First-principles data

1. Sc3Si (P6_3/mmc): r²SCAN volume 20 Å³ per atom
2. In3Ga3Se2STe3 (P1): rVV10 volume 30 Å³ per atom